Compound  Space group  Case  Method  Result
Ti6CoS2  P-62m  -  GGA-PBEsol  volume 14.0 Å³ per atom
rhombohedral NdS2Tl  R-3m  -  HISS  net moment 0.75 μB per atom
rhombohedral AgCs3K2Sb2(10-10) slab  R-3m  8.9 Å film  r²SCAN  theoretical band gap 0.00 eV
Ba2Zn  -  (110) film, about 12 Å thick  HSE  theoretical band gap 0.00 eV